Computed values

Within r²SCAN, Zn at the B position in wurtzite BN (site fraction 1/24) (remark: doubtful: the moment doesn't fit the electron count, so bands are partly filled on this k-mesh) is found to have a calculated largest eigenvalue gap in the neighborhood of the Fermi level of 5.578 eV and a calculated E_LUMO − E_HOMO of 0.000 eV. In experiments on undoped BN (hexagonal, P63/mmc), the band gap is 5.96 eV (indirect).

Within PBE, the (110) surface of B2 MgY (space group Pm-3m) (13.4 Å film) is found to have a specific surface energy of 0.96 J m⁻².

Sn4S5Se2Te (space group Cm) was studied in HSE06, where its calculated band gap E_g equals 0.76 eV.

A (11-20) film of InGaSb2 (about 9 Å thick) was studied in PBE, where its calculated band gap E_g equals 0.95 eV.

an alpha-LiGaO2(11-20) slab (slab thickness = 5.8 Å) was studied in PBE, where its E_vac − E_CBM equals 3.32 eV.

Within vdW-DF-cx, a (001) film of TiGeSi (about 9 Å thick (on the ordered crystal's own axes), with Pd for the outermost Ge) is found to have a calculated band gap E_g of 0.00 eV.

Al3PAs2 (space group P3m1) (+1.2% biaxial epitaxial strain on (0001), i.e. {111} referred to the cubic parent cell) was studied in PBEsol, where its lattice parameter a equals 4.015 Å and its cell parameter along the c axis equals 9.648 Å.

Within PBE, BeSnAs2 (space group R3m) is found to have an average volume per atom of 22.9 Å3/atom.

Rb3TaO8 (space group I-42m) was studied in LDA, where its calculated largest eigenvalue gap in the neighborhood of the Fermi level equals 3.276 eV and its calculated E_LUMO − E_HOMO equals 3.276 eV.

A neutral N vacancy (site 4 of 8) in SnGe3Si2N8 (space group Pm) (28 atoms/cell) was studied in PBE (remark: doubtful), where its total spin moment m_s of the cell equals 0.499 μB and its largest local spin magnetic moment μ_spin equals 0.104 μB.

an In2AlAs2Sb(100) slab (space group Imm2) (slab thickness = 4.4 Å) was studied in r²SCAN, where its specific surface energy equals 0.48 J m⁻².

Within PBE0@PBE, an Ag3PS4(100) slab (space group Pmn21) (slab thickness = 7.5 Å) is found to have a valence band maximum below the vacuum level of 6.88 eV.